Q: What does DFT (r2SCAN) give for HfZr2C2 (R-3m, no. 166)?
A: The formation enthalpy is -0.88 eV per atom.

Task: estimate the DFT (r2SCAN) result for LiCa2Ga2N2H (I4/mmm, no. 139).
Answer: formation enthalpy -0.69 eV per atom

Task: estimate the DFT (r2SCAN) result for Hf5ON4 (I4/m, no. 87).
Answer: formation enthalpy -1.96 eV per atom

Task: estimate the r2SCAN+rVV10 result for MoTeSe (R3m).
Answer: formation enthalpy -0.51 eV per atom

Task: estimate the r2SCAN+rVV10 result for HgTe (Pnnm, no. 58).
Answer: formation enthalpy -0.15 eV per atom
As measured, HgTe (F-43m) has a formation enthalpy of -33.9 kJ/mol (298 K).

Q: What does r2SCAN+rVV10 give for Nd9Th (R-3m)?
A: The formation enthalpy is 0.01 eV per atom.

Q: What does r2SCAN+U give for FeV3O8 (P1, no. 1)?
A: The formation enthalpy is -2.23 eV per atom.

Q: What does vdW-DF-cx give for ordered W1.5Mo1.5S10 (Pm, no. 6)?
A: The formation enthalpy is -0.62 eV per atom.

Q: What does DFT (r2SCAN) give for CuAl2Si2As5 (C2, no. 5)?
A: The formation enthalpy is -0.29 eV per atom.

Q: What does r2SCAN+U give for Mg3WO6 (P21/c, no. 14)?
A: The formation enthalpy is -2.66 eV per atom.

Task: estimate the r2SCAN+rVV10 result for BaSrTi2O6 (R3m, no. 160).
Answer: formation enthalpy -3.50 eV per atom

Q: What does r2SCAN+rVV10 give for MgSb2I2 (R-3m, no. 166)?
A: The formation enthalpy is -0.69 eV per atom.